Computed values

[GFN1-xTB (tight binding)] B2NAs [Pm] (remark: doubtful: this method may have relaxed the cell to another structure than the given one): DOS within ~0.4 eV of EF = 0.182 states/eV per atom